SbGaSe₂Te, nanosheet by PBEsol (remark: doubtful) -> ionization potential 4.41 eV
gallium(III) chloride (GaCl₃), nanosheet by HSE06 -> ionization potential 8.90 eV
gallium(II) telluride (GaTe), nanosheet by PW91 -> ionization potential 5.35 eV
MnBiSbS₄, nanosheet by LAK (remark: doubtful) -> ionization potential 5.49 eV